Relaxed structures from a DFT study of the gas-phase protolysis PtF6 + CH3C(O)OH → Pt(CH3C(O)O)F5 + HF

They can include metastable forms and fragments. Learned potentials proposed many of the starting structures.

A free molecule (2 C, 5 F, 3 H, 2 O and 1 Pt atoms, triplet), relaxed in ωB97X-D3(BJ):
13
pbc="F F F"
Pt -1.363 -0.776 0.296
C 1.608 0.961 0.123
H 2.546 1.477 -0.119
H 0.899 1.641 0.618
H 1.79 0.097 0.778
C 0.937 0.446 -1.117
O -0.123 -0.188 -1.233
O 1.612 0.741 -2.179
F -1.223 0.914 1.103
F 0.109 -1.352 1.311
F -1.457 -2.449 -0.505
F -2.797 -0.169 -0.715
F -2.537 -1.344 1.638

The products' complex (2 C, 6 F, 4 H, 2 O and 1 Pt atoms, triplet), relaxed in ωB97X-D3(BJ):
15
pbc="F F F"
Pt 0.57 1.644 0.843
F 2.117 2.116 -0.056
F -0.462 2.198 -0.648
F -1.399 0.157 -1.949
F 0.474 3.376 1.559
F 1.53 1.071 2.32
F -1.028 1.145 1.688
C -0.037 -2.38 -0.643
H -0.79 -3.116 -0.336
H -0.185 -2.103 -1.697
H 0.98 -2.768 -0.489
C -0.157 -1.097 0.132
O -1.2 -1.037 0.864
O 0.724 -0.212 0.033
H -1.139 1.007 -1.621

The reactants' complex (2 C, 6 F, 4 H, 2 O and 1 Pt atoms, triplet), relaxed in ωB97X-D3(BJ):
15
pbc="F F F"
Pt -1.632 -1.035 0.581
F 0.032 -1.681 1.157
F -1.019 0.829 1.065
F -2.332 -1.257 2.281
F -3.236 -0.35 -0.053
F -0.863 -0.78 -1.124
F -2.177 -2.766 0.127
C 1.933 0.246 -0.361
H 1.824 0.234 0.734
H 1.362 -0.597 -0.782
H 2.99 0.176 -0.651
C 1.299 1.502 -0.884
O 2.021 2.083 -1.777
O 0.208 1.996 -0.551
H -0.409 1.402 0.237
